Simulation summary

We ran HSEsol on Ag2 In3 (P-3m1, no. 164) and found that its near-Fermi-level density of states (DOS, window half-width ≈ 0.2 eV) is 0.323 states/eV per atom.
We ran hybrid DFT (HSE06) on La2 Ni1 Zn1 (Amm2, no. 38) (pressurized to 1.5 GPa) and found that its frequency of the lowest Γ-point optical mode (negative values denote imaginary frequencies) is 45.23 cm-1.
We ran DFT (LDA) on La1 N4 Sr1 (C2, no. 5) (remark: doubtful: it includes the strain energy of another functional's geometry) and found that its formation energy per atom is -1.0 eV/atom.
We ran hybrid DFT (HSE06) on Ga1 Li1 Sc2 (I4/mmm, no. 139) and found that its V/N is 19 Å³ per atom.
When Cd1 K2 S4 Sn1 (I-42m, no. 121) is calculated with hybrid DFT (HSE06), the calculated bandgap is 3.2 eV. As measured, Cd1 K2 S4 Sn1 (monoclinic) has a band gap of 2.2 eV.
We ran DFT (r2SCAN) on Nb1 Rh3 V2 (P4/mmm, no. 123) and found that its formation energy per atom is -0.4 eV/atom.
We ran DFT (PBEsol) on Rb2TeO4 (I-42m) and found that its V/N is 29 Å³ per atom.
When WPt5 (P-62m) (+1% uniaxial strain along [1-100]) is calculated with DFT (PBEsol), the near-Fermi-level density of states (DOS, window half-width ≈ 0.2 eV) is 1.079 states/eV per atom, the ΔE vs. the undeformed cell is 1.303 meV per atom and the uniaxial stress (tension positive) is 2.797 GPa.
When Cd1 O1 (R3m, no. 160) is calculated with PET-OMat-S+D3(BJ) (machine-learned potential), the frequency of the lowest Γ-point optical mode (negative values denote imaginary frequencies) is 48.37 cm-1.
When RbAuS (Cmcm) (on the lattice of KAuS) is calculated with MACE-MPA-0 (machine-learned potential) (remark: doubtful: it relaxed to a cell whose proportions differ from the given one's by over 8%), the frequency of the lowest Γ-point optical mode (negative values denote imaginary frequencies) is 26.27 cm-1.
When Mg3 O4 Zn1 (P3m1, no. 156) (under biaxial strain of +1.5% in the (0001) plane) is calculated with PBE0, the calculated bandgap is 4.5 eV.
When Ca2Au2AsP (P3m1) (+3.6% shear strain between [0001] and [11-20]) is calculated with DFT (PBEsol), the frequency of the lowest Γ-point optical mode (negative values denote imaginary frequencies) is 19.97 cm-1.